Computed values

r²SCAN run on CuCoCr4S8 [F-43m] finished: mean net atomic charge of Cu from Bader analysis = 0.63 e, mean net atomic charge of Co from Bader analysis = 0.95 e, mean net atomic charge of Cr from Bader analysis = 1.40 e, mean net atomic charge of S from Bader analysis = -0.90 e
r2SCAN+rVV10 run on TlSbBr6 [C2/c] finished: mean net atomic charge of Tl from Bader analysis = 0.72 e, mean net atomic charge of Sb from Bader analysis = 1.82 e, mean net atomic charge of Br from Bader analysis = -0.42 e
r2SCAN+rVV10 run on C14H14CdN4S2 [P21/c] finished: mean net atomic charge of Cd from Bader analysis = 1.26 e, mean net atomic charge of C from Bader analysis = 0.21 e, mean net atomic charge of N from Bader analysis = -1.38 e, mean net atomic charge of H from Bader analysis = 0.06 e, mean net atomic charge of S from Bader analysis = 0.17 e
r2SCAN+rVV10 run on LaAsSe [Cmce] finished: mean net atomic charge of La from Bader analysis = 1.75 e, mean net atomic charge of As from Bader analysis = -0.54 e, mean net atomic charge of Se from Bader analysis = -1.21 e
r²SCAN run on Sc2RuZn [Fm-3m] finished: mean net atomic charge of Sc from Bader analysis = 1.48 e, mean net atomic charge of Ru from Bader analysis = -2.03 e, mean net atomic charge of Zn from Bader analysis = -0.94 e
r²SCAN run on CaPtSi2 [Cmcm] finished: mean net atomic charge of Ca from Bader analysis = 1.39 e, mean net atomic charge of Pt from Bader analysis = -1.83 e, mean net atomic charge of Si from Bader analysis = 0.22 e
r²SCAN run on NaTlOsF6 [P312] finished: mean net atomic charge of Na from Bader analysis = 0.91 e, mean net atomic charge of Tl from Bader analysis = 0.94 e, mean net atomic charge of Os from Bader analysis = 2.33 e, mean net atomic charge of F from Bader analysis = -0.70 e
r²SCAN run on Ag3RuF7 [Cm] finished: mean net atomic charge of Ag from Bader analysis = 0.83 e, mean net atomic charge of Ru from Bader analysis = 2.07 e, mean net atomic charge of F from Bader analysis = -0.65 e
r²SCAN run on CaNbF7 [P21/m] finished: mean net atomic charge of Ca from Bader analysis = 1.76 e, mean net atomic charge of Nb from Bader analysis = 3.16 e, mean net atomic charge of F from Bader analysis = -0.70 e
r²SCAN run on Ac2N2Te [C2/c] finished: mean net atomic charge of Ac from Bader analysis = 1.92 e, mean net atomic charge of N from Bader analysis = -1.24 e, mean net atomic charge of Te from Bader analysis = -1.35 e
r2SCAN+rVV10 run on Cs2NpPuSe4 [P2/m] finished: mean net atomic charge of Cs from Bader analysis = 0.77 e, mean net atomic charge of Np from Bader analysis = 1.81 e, mean net atomic charge of Pu from Bader analysis = 1.73 e, mean net atomic charge of Se from Bader analysis = -1.27 e
r²SCAN run on K3PdH3 [P42/mnm] finished: mean net atomic charge of K from Bader analysis = 0.78 e, mean net atomic charge of Pd from Bader analysis = -0.62 e, mean net atomic charge of H from Bader analysis = -0.57 e
r²SCAN run on CaMg14Co [Pm] finished: mean net atomic charge of Ca from Bader analysis = 1.18 e, mean net atomic charge of Mg from Bader analysis = 0.13 e, mean net atomic charge of Co from Bader analysis = -2.99 e
r²SCAN run on Sc2Mg2Ru [I4/mmm] finished: mean net atomic charge of Sc from Bader analysis = 1.35 e, mean net atomic charge of Mg from Bader analysis = -0.12 e, mean net atomic charge of Ru from Bader analysis = -2.46 e
r²SCAN run on YFeGa2 [Cmmm] finished: mean net atomic charge of Y from Bader analysis = 1.70 e, mean net atomic charge of Fe from Bader analysis = -0.38 e, mean net atomic charge of Ga from Bader analysis = -0.66 e
r²SCAN run on ZnCr2O7 [P21] finished: mean net atomic charge of Zn from Bader analysis = 1.45 e, mean net atomic charge of Cr from Bader analysis = 2.21 e, mean net atomic charge of O from Bader analysis = -0.84 e
r²SCAN run on K3PO4 [Pnma] finished: mean net atomic charge of K from Bader analysis = 0.86 e, mean net atomic charge of P from Bader analysis = 3.83 e, mean net atomic charge of O from Bader analysis = -1.60 e
r²SCAN run on LuCrO4Cl [C2/m] finished: mean net atomic charge of Lu from Bader analysis = 2.27 e, mean net atomic charge of Cr from Bader analysis = 2.23 e, mean net atomic charge of Cl from Bader analysis = -0.70 e, mean net atomic charge of O from Bader analysis = -0.95 e
r²SCAN run on ScTiSb [P4/nmm] finished: mean net atomic charge of Sc from Bader analysis = 1.42 e, mean net atomic charge of Ti from Bader analysis = 0.65 e, mean net atomic charge of Sb from Bader analysis = -2.07 e
r²SCAN run on CaYRu2Si4 [Pm] finished: mean net atomic charge of Ca from Bader analysis = 1.37 e, mean net atomic charge of Y from Bader analysis = 1.70 e, mean net atomic charge of Ru from Bader analysis = -1.38 e, mean net atomic charge of Si from Bader analysis = -0.08 e
r²SCAN run on Sc4InSnN [Cmcm] finished: mean net atomic charge of Sc from Bader analysis = 1.52 e, mean net atomic charge of In from Bader analysis = -2.04 e, mean net atomic charge of Sn from Bader analysis = -2.06 e, mean net atomic charge of N from Bader analysis = -2.00 e
r²SCAN run on Zr3Ti2Ge3 [P63/mcm] finished: mean net atomic charge of Zr from Bader analysis = 1.15 e, mean net atomic charge of Ti from Bader analysis = 1.06 e, mean net atomic charge of Ge from Bader analysis = -1.86 e
r²SCAN run on V4SnSiC2 [P-6m2] finished: mean net atomic charge of V from Bader analysis = 1.24 e, mean net atomic charge of Sn from Bader analysis = -0.60 e, mean net atomic charge of Si from Bader analysis = -0.79 e, mean net atomic charge of C from Bader analysis = -1.78 e
r²SCAN run on Ba4Sr3 [P6/mmm] finished: mean net atomic charge of Ba from Bader analysis = 0.35 e, mean net atomic charge of Sr from Bader analysis = -0.44 e
r²SCAN run on BaNiCuP2 [I-4m2] finished: mean net atomic charge of Ba from Bader analysis = 1.32 e, mean net atomic charge of Ni from Bader analysis = 0.15 e, mean net atomic charge of Cu from Bader analysis = 0.24 e, mean net atomic charge of P from Bader analysis = -0.86 e
r²SCAN run on Sr2MnPt3Si4 [P-4m2] finished: mean net atomic charge of Sr from Bader analysis = 1.39 e, mean net atomic charge of Mn from Bader analysis = 0.56 e, mean net atomic charge of Pt from Bader analysis = -1.69 e, mean net atomic charge of Si from Bader analysis = 0.43 e
r²SCAN run on Sc2AuZn [P4/mmm] finished: mean net atomic charge of Sc from Bader analysis = 1.55 e, mean net atomic charge of Au from Bader analysis = -1.80 e, mean net atomic charge of Zn from Bader analysis = -1.31 e
r²SCAN run on Hf3Pd4Zn4 [Immm] finished: mean net atomic charge of Hf from Bader analysis = 1.44 e, mean net atomic charge of Pd from Bader analysis = -1.05 e, mean net atomic charge of Zn from Bader analysis = -0.03 e
r²SCAN run on SrMnCuAs2 [I-4m2] finished: mean net atomic charge of Sr from Bader analysis = 1.46 e, mean net atomic charge of Mn from Bader analysis = 0.83 e, mean net atomic charge of Cu from Bader analysis = 0.09 e, mean net atomic charge of As from Bader analysis = -1.19 e
r²SCAN run on Pd12GaSn3 [P4/mmm] finished: mean net atomic charge of Pd from Bader analysis = -0.28 e, mean net atomic charge of Ga from Bader analysis = 0.67 e, mean net atomic charge of Sn from Bader analysis = 0.88 e
r²SCAN run on Fe6Ni5Pt [Cmmm] finished: mean net atomic charge of Fe from Bader analysis = 0.40 e, mean net atomic charge of Ni from Bader analysis = -0.26 e, mean net atomic charge of Pt from Bader analysis = -1.08 e
r2SCAN+rVV10 run on Cs2Li2SiS4 [P-1] finished: mean net atomic charge of Cs from Bader analysis = 0.81 e, mean net atomic charge of Li from Bader analysis = 0.88 e, mean net atomic charge of Si from Bader analysis = 2.68 e, mean net atomic charge of S from Bader analysis = -1.52 e